| crystal | space group | system | functional | result |
|---|---|---|---|---|
| gamma-iron(III) oxyhydroxide | Cmc21 | - | r2SCAN+U | elastic shear modulus 51 GPa; Young's modulus of elasticity 130 GPa |
| Cu5Hg2BeGe2Te10 | C2 | (010) surface | RPBE | Ead of H using RPBE 1.03 eV; energy of adsorption of CO (GGA-RPBE) -0.45 eV; ΔE_H* − ΔE_CO* from RPBE 1.48 eV |